Calculated properties

bare (110)-oriented molybdenum surface, surface Mo atom (bonded to 10 Mo, and to 2 C of the adsorbate; 0.2 Å above the adsorbate-free surface's top heavy atom; one of 2 alike) beside intact adsorbed MgCp2, coverage 0.89 per nm² by RPBE ΔSCF on r2SCAN+rVV10 geometries (remark: its lab check passed, but had no case like this; partly dissociated, with a bond stretched by over 18%) => molybdenum 3d5/2 core-electron binding energy shift (ΔCEBE) from the same level in the substrate -0.03 eV
pristine C54 TiSi2(001), Mo atom (in Cl3Mo; bonded to 3 Cl, and to 2 Si and 2 Ti of the surface) of reacted MoCl5 (split into Cl3Mo (on Si and Ti) and 2 × Cl (on Ti)), coverage 0.64 per nm² by r2SCAN ΔSCF on r2SCAN+rVV10 geometries (remark: not checked against measurements; the thin slab distorts; the surface is metastable, as it has a lower form; may be in another magnetic state; other products may be lower; about the mean of a spin-split line; less sure for a transition metal in a compound) => Mo 3d5/2 core-level shift vs. Mo bonded to 6 C in gaseous molybdenum hexacarbonyl (adsorbate-free surface work function added) -3.51 eV, initial-state part of the Mo 3d5/2 shift (relative to Mo bonded to 6 C in gaseous hexacarbonylmolybdenum, after adding the adsorbate-free surface's work function) -0.14 eV, final-state (screening) part of the Mo 3d5/2 shift (relative to Mo bonded to 6 C in gaseous hexacarbonylmolybdenum, after adding the adsorbate-free surface's work function) -3.37 eV